compound; space group; case; theory; remark; result
monoclinic ZrO2; P21/c; Au on Zr's site, net spin 0 μB at charge +1 and 1 μB at charge 0; r²SCAN; "one charge is never the lowest (negative U); one vibration describes it poorly; from an extrapolated curve; such values missed their lab check"; Huang Rhys factor (charge +1, from the geometry of charge 0) 58
4H-carborundum; -; Nb-on-Si substitution, 4H polytype, charge -1, spin 1, on the quasi-cubic site of Si, about C3v symmetry, nucleus: Si with 4 C at 1.85 to 1.91 Å, 3.3 Å from the atom with the most spin, mean of 3 alike; r2SCAN on HSE06 geometries; -; net spin on the atom (in its Voronoi cell) 0.018 electrons
wolfram; Im3̄m; [011̄] step (for a miscut toward (111)) on the (211) surface, unreconstructed, one layer high, from the vicinal (533) surface with terraces 14.6 Å wide; LDA on rescaled PBEsol geometries; "the same calculation in r2SCAN+rVV10 missed its lab check; not converged with the slab's thickness or the k-mesh; depends on the convention for the terraces' area, here their perpendicular projection"; "step formation energy per period 408 meV; step formation energy per length 91.8 meV/Å"
reaction NiCp2* → Ni(cyclo[CCHCHCHCH])(Cp)* + H* on Ni/Si-terminated NiSi(010) (axes b < a < c); -; -; r2SCAN+rVV10//rev-vdW-DF2; "this method puts whole depositions too far uphill; an adsorbate's ring lies on the surface, and has nearly left its metal"; reaction energy (each species adsorbed separately) -1.99 eV
amorphous In-Zn-O with In:Zn = 1:5; -; Zn atom (bonded to 5 O at 1.99 to 2.16 Å), defect-free, quenched sample 5; HSE06 on r2SCAN geometries; "such values missed their lab check; a learned potential made the glass; the sign means little, as η is near 1"; quadrupole coupling C_Q of ⁶⁷Zn -11.5 MHz
MgO; Fm-3m; Cu on Mg's site, charge -1; PBEsol (partly with r2SCAN force constants) + T-matrix; "not checked against measurements; the defect's scattering is probably a little low; a charged defect's resonance can depend on the cell's size"; lowest resonant phonon-scattering frequency (sharp or broad, from the scattering phase shifts) 2.8 THz
amorphous In-Zn-O with In:Zn = 1:1; -; O atom (neighbours In at 2.01 Å (which has 4 O), In at 2.07 Å (6 O), In at 2.10 Å (6 O)), defect-free, quenched sample 7; r2SCAN ΔSCF; "not checked against measurements; a learned potential made the glass"; core-level O 1s binding-energy shift (relative to its element's mean in the defect-free film) 0.04 eV
amorphous In-Ga-O with In:Ga = 2:1; -; random atom, defect-free; r2SCAN ΔSCF; "not checked against measurements; a learned potential made the glass"; "core-level O 1s binding-energy shift (relative to its element's mean in the defect-free film, mean over the 7 sites where it's bonded to 3 In) -0.49 eV; core-level O 1s binding-energy shift (relative to its element's mean in the defect-free film, mean over the 18 sites where it's bonded to 3 In and 1 Ga) 0.07 eV; core-level O 1s binding-energy shift (relative to its element's mean in the defect-free film, mean over the 12 sites where it's bonded to 4 In) -0.09 eV; core-level O 1s binding-energy shift (relative to its element's mean in the defect-free film, mean over the 6 sites where it's bonded to 1 In and 2 Ga) 0.18 eV"
amorphous Ga-Zn-O with Ga:Zn = 5:1; -; "O atom (bonded to 2 Ga and 2 Zn; 2.63 Å from the defect) at an O vacancy with one H 2.4 Å away (charge -1; as H on metal; the missing O was bonded to 2 Ga and 1 Zn; the metals nearest to the vacant site are Ga at 1.5 Å, Zn at 1.7 Å, Ga at 2.1 Å, Ga at 2.6 Å and Ga at 2.9 Å)"; LAK on r2SCAN geometries; "such values missed their lab check; a learned potential made the glass; metals trap two of the electrons"; quadrupole coupling C_Q of ¹⁷O -3.31 MHz
chlorine incorporated in place of oxygen in an amorphous oxide of In, Ga and Zn in the atomic ratio 1:4:1; -; at an O site originally bonded to Ga at 1.85 Å, Ga at 1.90 Å, Ga at 2.13 Å, Zn at 2.20 Å, Fermi level at the conduction band minimum, against ½Cl2 and ½O2; r²SCAN; "a learned potential made the glass; not checked against measurements; one site in one model"; formation energy (charge +1) 2.63 eV
amorphous In-Ga-Zn oxide (In:Ga:Zn = 1:1:4); -; Ga atom (bonded to 4 O at 1.81 to 1.87 Å), defect-free, quenched sample 6; r²SCAN; "such values missed their lab check; a learned potential made the glass"; "quadrupole coupling C_Q of ⁷¹Ga 11.5 MHz; field-gradient asymmetry η 0.60"
the reaction NO* → N* + O* on Al-terminated D023-ZrAl3(110); -; -; rev-vdW-DF2; not checked against measurements; reaction energy (each species adsorbed separately) -3.43 eV
dipalladium silicide; P6̄2m; C at a vacancy trap on the Pd sublattice, the lowest of the inequivalent Pd sites, C next to 2 Si and 2 Pd, including the vacancy's formation, C taken from CH4 with release of H2, removed Pd referred to the pure element; r2SCAN+rVV10 on rescaled r2SCAN geometries; not checked against measurements; "solution energy (without zero-point energy) 5.21 eV; solution energy (with zero-point energy from r2SCAN) 4.63 eV"
ceric oxide; Fm3̄m; fluorite-type structure, in tension along [100], other stresses relaxed; r²SCAN; run without spin, though a magnetic state lies lower at the highest stress; "transverse strain (perpendicular to the load and to [010], at 1% tensile strain) -0.2 %; transverse strain (perpendicular to the load and to [010], at 2.5% tensile strain) -0.6 %; transverse strain (perpendicular to the load and to [010], at 5% tensile strain) -1.1 %"
interstitial oxygen close to the interface between Al₂O₃ and GaN(0001); -; 0.1 Å into the amorphous Al2O3 from interface 2, the N face, (000-1), of GaN against Al2O3, bonded to 3 Al at charge 0, bonded to 3 Al at charge -2, Fermi level at the VBM of GaN, against O2 molecules; HISS; "one site in one model; the defect moves or rebonds away from this site; not checked against measurements"; formation energy (charge 0) 0.35 eV
rhombohedral InGaZnO₄ (R3m) with Pb substituting for 25% of the Ga (3.1×10²¹ dopants per cm³); -; crystal with Ga and Zn in separate layers, periodic array of neutral dopants, at the undoped r2SCAN lattice, no spin-orbit coupling; HSE06 on r2SCAN geometries; "not checked against measurements; unreliable, as the coarse k-mesh may polarize the carriers falsely; its carriers are neither clearly free nor bound"; spin splitting of the valence band edge (minority minus majority) 0.039 eV